Computed values

Calculations on Rb2TiBr4Cl2 (I4/mmm) with HSE (remark: doubtful: it includes the strain energy of another functional's geometry) yield an energy of mixing from Rb2TiBr6 and Rb2TiCl6 in the Fm-3m structure of 1.411 meV/atom.